r2SCAN+U predicts that MgMnO3 in Pnma has a mean Bader basin volume (Mg) of 4.7 Å³, a mean Bader basin volume (Mn) of 6.5 Å³ and a mean Bader basin volume (O) of 11.4 Å³.

r2SCAN+rVV10 gives PtSe2F in P-1 an electron mass within layers of 0.32 m_e, an electron density of states mass of 0.55 m_e, an effective density of conduction states at 300 K of 1e+19 per cm³, a distance to the next conduction band of 1.32 eV, a hole mass of 0.56 m_e and a hole mass within layers of 0.45 m_e.

r2SCAN predicts that Ni12Pt3Zn in P4/mmm has a mean Bader charge (Ni) of 0.15 e, a mean Bader charge (Pt) of -0.68 e and a mean Bader charge (Zn) of 0.30 e.

r2SCAN gives CaMg13 in Fm-3c a volume of 25.3 Å³ per atom.

r2SCAN predicts that GaAl3O6 in R-3 has an electrons per atom (filled shells, O 2p) of 5.1 and a band centre from the valence band top (filled shells, O 2p) of -2.45 eV.

r2SCAN gives YPt5Al in P4/mmm an absorption of a small sphere in water (400 to 700 nm) of 10 μm²/μm³ and an absorption of a small sphere in water (700 to 1350 nm) of 4.8 μm²/μm³.

r2SCAN predicts that DyFeSi in P4/nmm has an energy of formation of -0.56 eV per atom.

r2SCAN gives Ti6VTe2 in P-62m a wavelength (dip in reflectance) of 540 nm and a reflectance (dip in reflectance) of 50 %.

r2SCAN predicts that ZrAgZn in P-6m2 has a mean Bader basin volume (Zr) of 15.8 Å³, a mean Bader basin volume (Ag) of 20.4 Å³ and a mean Bader basin volume (Zn) of 16.9 Å³.

r2SCAN+rVV10 gives Ag2CdBr5 in Cmcm an energy of formation of -0.56 eV per atom.

r2SCAN gives K2Ge(IO3)6 in R-3 an energy above hull of 0.0 meV/atom, a cohesive energy of 3.10 eV/atom, a density of 4.86 g/cm³ and a formation energy with spin-orbit coupling of -0.709 eV/atom.

r2SCAN predicts that NdMgSi2 in I41/amd has a wavelength (dip in reflectance) of 440 nm and a reflectance (dip in reflectance) of 50 %.

r2SCAN gives HfZr4Co5 in P4/mmm a net moment of 0.49 μB per atom.

r2SCAN predicts that RhPtCuGa in F-43m has a wavelength (dip in reflectance) of 670 nm and a reflectance (dip in reflectance) of 53 %.

r2SCAN+rVV10 gives Fr2LiGdCl6 in Fm-3m a nearest neighbours (Li–Cl) of 2.59 Å, a nearest neighbours (Gd–Cl) of 2.66 Å and a nearest neighbours (Fr–Cl) of 3.72 Å.

r2SCAN gives MgCuGa in P-62m an interband ε2 (3 eV) of 14 and an interband ε2 (5 eV) of 4.2.